crystal	symmetry	system	method	remark	net spin moment [μB/atom]
CoO (cobalt(II) oxide)	P63mc, no. 186	-	TASK	not the ground state	1.5
L12 Mn3Sb	Pm-3m	-	LDA	-	2.3
CoCu2	P2/m, no. 10	-	HSEsol	-	0.7
Mn2AlO6	P-31m, no. 162	(10-10) slab, thickness t = 8.1 Å	PBEsol	-	0.6